First-principles data

CsTlV$_2$O$_6$ (C2/c, monoclinic)
functional: r2SCAN shifted to the HSE06 gap
refractive index n (λ → ∞): 1.95
clamped-ion dielectric permittivity ε(∞): 3.82
real part of the complex refractive index at 589 nm: 2.02
long-wavelength Δn: 0.152
double refraction for 589 nm light: 0.166
constringence: 21

C$_7$H$_3$Cl$_2$N (C2/m, monoclinic)
functional: r2SCAN+rVV10 shifted to the HSE06 gap
refractive index n (λ → ∞): 1.85
clamped-ion dielectric permittivity ε(∞): 3.42
real part of the complex refractive index at 589 nm: 1.91
long-wavelength Δn: 0.465
double refraction for 589 nm light: 0.525
constringence: 20

AgMn$_2$Cl$_8$ (P$\bar{1}$, triclinic)
functional: r2SCAN+U+rVV10 shifted to the HSE06 gap
refractive index n (λ → ∞): 2.32
clamped-ion dielectric permittivity ε(∞): 5.37
real part of the complex refractive index at 589 nm: 1.96
long-wavelength Δn: 0.937
double refraction for 589 nm light: 0.775
photon energy at which the direct absorption coefficient reaches 1 μm⁻¹: 1.47 eV

La$_2$ScSbO$_7$ (Imma, orthorhombic)
functional: r2SCAN shifted to the HSE06 gap
refractive index n (λ → ∞): 1.99
clamped-ion dielectric permittivity ε(∞): 3.94
real part of the complex refractive index at 589 nm: 2.02
long-wavelength Δn: 0.014
double refraction for 589 nm light: 0.016
constringence: 39

Cu2Mg3Cl8 (C2/m)
functional: r2SCAN+rVV10 shifted to the HSE06 gap
refractive index n (λ → ∞): 1.78
clamped-ion dielectric permittivity ε(∞): 3.15
real part of the complex refractive index at 589 nm: 1.80
long-wavelength Δn: 0.032
double refraction for 589 nm light: 0.031
constringence: 43

BaTeS$_2$ (Imm2, orthorhombic)
functional: r2SCAN+rVV10 shifted to the HSE06 gap
refractive index n (λ → ∞): 2.42
clamped-ion dielectric permittivity ε(∞): 5.86
real part of the complex refractive index at 589 nm: 2.69
long-wavelength Δn: 0.364
double refraction for 589 nm light: 0.345
photon energy at which the direct absorption coefficient reaches 1 μm⁻¹: 2.13 eV

C5H5BBrNO2 (P21/c)
functional: r2SCAN+rVV10 shifted to the HSE06 gap
refractive index n (λ → ∞): 1.78
clamped-ion dielectric permittivity ε(∞): 3.15
real part of the complex refractive index at 589 nm: 1.82
long-wavelength Δn: 0.249
double refraction for 589 nm light: 0.281
constringence: 24

Fe$_2$OF$_3$ (Amm2, orthorhombic)
functional: r2SCAN+U shifted to the HSE06 gap
refractive index n (λ → ∞): 1.81
clamped-ion dielectric permittivity ε(∞): 3.26
real part of the complex refractive index at 589 nm: 1.88
long-wavelength Δn: 0.208
double refraction for 589 nm light: 0.273
photon energy at which the direct absorption coefficient reaches 1 μm⁻¹: 3.22 eV

Cu3(TeO3)2Cl2 (C2/m)
functional: r2SCAN+rVV10 shifted to the HSE06 gap
refractive index n (λ → ∞): 2.04
clamped-ion dielectric permittivity ε(∞): 4.15
real part of the complex refractive index at 589 nm: 2.12
long-wavelength Δn: 0.283
double refraction for 589 nm light: 0.350
constringence: 15

Ac(SeO4)Cl (C2/m)
functional: r2SCAN shifted to the HSE06 gap
refractive index n (λ → ∞): 1.73
clamped-ion dielectric permittivity ε(∞): 2.99
real part of the complex refractive index at 589 nm: 1.75
long-wavelength Δn: 0.085
double refraction for 589 nm light: 0.092
constringence: 48

In$_2$HfBr$_5$Cl (I4mm, tetragonal)
functional: r2SCAN+rVV10 shifted to the HSE06 gap
refractive index n (λ → ∞): 2.16
clamped-ion dielectric permittivity ε(∞): 4.65
real part of the complex refractive index at 589 nm: 2.26
long-wavelength Δn: 0.007
double refraction for 589 nm light: 0.006
constringence: 15

α-NaAsF$_6$
functional: r2SCAN shifted to the HSE06 gap
refractive index n (λ → ∞): 1.37
clamped-ion dielectric permittivity ε(∞): 1.87
real part of the complex refractive index at 589 nm: 1.37
long-wavelength Δn: 0.000
double refraction for 589 nm light: 0.000
constringence: 110

C15H13Br2MnN3 (P-1)
functional: r2SCAN+rVV10 shifted to the HSE06 gap
refractive index n (λ → ∞): 1.82
clamped-ion dielectric permittivity ε(∞): 3.31
real part of the complex refractive index at 589 nm: 1.87
long-wavelength Δn: 0.273
double refraction for 589 nm light: 0.308
constringence: 21

Cs$_2$CaPaS$_4$ (P2/m, monoclinic)
functional: r2SCAN+rVV10 shifted to the HSE06 gap
refractive index n (λ → ∞): 2.08
clamped-ion dielectric permittivity ε(∞): 4.32
real part of the complex refractive index at 589 nm: 2.19
long-wavelength Δn: 0.071
double refraction for 589 nm light: 0.052
photon energy at which the direct absorption coefficient reaches 1 μm⁻¹: 2.19 eV

AgRuCl6 (R-3)
functional: r2SCAN shifted to the HSE06 gap
refractive index n (λ → ∞): 3.21
clamped-ion dielectric permittivity ε(∞): 10.3
real part of the complex refractive index at 589 nm: 2.07
long-wavelength Δn: 0.263
double refraction for 589 nm light: 0.481
photon energy at which the direct absorption coefficient reaches 1 μm⁻¹: 1.06 eV

EuMoO4F (P21/c)
functional: r2SCAN shifted to the HSE06 gap
refractive index n (λ → ∞): 1.88
clamped-ion dielectric permittivity ε(∞): 3.55
real part of the complex refractive index at 589 nm: 1.92
long-wavelength Δn: 0.044
double refraction for 589 nm light: 0.047
constringence: 33

GdYCBr$_2$ (P3m1, trigonal)
functional: r2SCAN+rVV10 shifted to the HSE06 gap
refractive index n (λ → ∞): 2.66
clamped-ion dielectric permittivity ε(∞): 7.06
real part of the complex refractive index at 589 nm: 2.51
long-wavelength Δn: 0.329
double refraction for 589 nm light: 0.167
photon energy at which the direct absorption coefficient reaches 1 μm⁻¹: 1.35 eV

BaMgRu$_2$O$_8$ (P$\bar{3}$, trigonal)
functional: r2SCAN shifted to the HSE06 gap
refractive index n (λ → ∞): 2.06
clamped-ion dielectric permittivity ε(∞): 4.26
real part of the complex refractive index at 589 nm: 2.18
long-wavelength Δn: 0.069
double refraction for 589 nm light: 0.073
photon energy at which the direct absorption coefficient reaches 1 μm⁻¹: 2.64 eV

hexagonal RuLiRbO4 (P63, no. 173)
functional: r2SCAN shifted to the HSE06 gap
refractive index n (λ → ∞): 1.86
clamped-ion dielectric permittivity ε(∞): 3.46
real part of the complex refractive index at 589 nm: 1.95
long-wavelength Δn: 0.007
double refraction for 589 nm light: 0.043
photon energy at which the direct absorption coefficient reaches 1 μm⁻¹: 2.69 eV

VP$_2$O$_6$ (C2/c, monoclinic)
functional: r2SCAN+U shifted to the HSE06 gap
refractive index n (λ → ∞): 1.68
clamped-ion dielectric permittivity ε(∞): 2.82
real part of the complex refractive index at 589 nm: 1.69
long-wavelength Δn: 0.033
double refraction for 589 nm light: 0.035
constringence: 59

Li$_2$Pb$_3$PuS$_6$ (C2/m, monoclinic)
functional: r2SCAN shifted to the HSE06 gap
refractive index n (λ → ∞): 2.88
clamped-ion dielectric permittivity ε(∞): 8.32
real part of the complex refractive index at 589 nm: 3.02
long-wavelength Δn: 0.159
double refraction for 589 nm light: 0.196
photon energy at which the direct absorption coefficient reaches 1 μm⁻¹: 1.44 eV

CsPuSeS (R3m, rhombohedral)
functional: r2SCAN+rVV10 shifted to the HSE06 gap
refractive index n (λ → ∞): 2.25
clamped-ion dielectric permittivity ε(∞): 5.05
real part of the complex refractive index at 589 nm: 2.45
long-wavelength Δn: 0.199
double refraction for 589 nm light: 0.383
photon energy at which the direct absorption coefficient reaches 1 μm⁻¹: 2.32 eV

Ba$_2$RhTeO$_6$ (R$\bar{3}$m, rhombohedral)
functional: r2SCAN shifted to the HSE06 gap
refractive index n (λ → ∞): 2.69
clamped-ion dielectric permittivity ε(∞): 7.24
real part of the complex refractive index at 589 nm: 3.28
long-wavelength Δn: 0.019
double refraction for 589 nm light: 0.409
photon energy at which the direct absorption coefficient reaches 1 μm⁻¹: 1.77 eV

LiAl(SO4)2 (C2/m)
functional: r2SCAN shifted to the HSE06 gap
refractive index n (λ → ∞): 1.60
clamped-ion dielectric permittivity ε(∞): 2.57
real part of the complex refractive index at 589 nm: 1.61
long-wavelength Δn: 0.020
double refraction for 589 nm light: 0.020
constringence: 92